First-principles data

Task: estimate the r2SCAN+rVV10 result for α-Zn₂BaAs₂.
Answer: modulus of rigidity (G) 36 GPa and Young's modulus E 91 GPa

Q: What does r2SCAN give for Ni2Pd13 (P-1)?
A: The modulus of rigidity (G) is 58 GPa and the Young's modulus E is 156 GPa.